Formula  System  Method  ²⁷Al quadrupolar coupling constant [MHz]  Voronoi atomic spin population ρ [electrons]
AlN  Tc atom occupying an Al lattice site, charge -2, spin 2, about Cs symmetry, nucleus: Al with 4 N at 1.81 to 1.90 Å, 3.24 Å from the atom with the most spin  PBEsol on HSE06 geometries  -4.89  0.018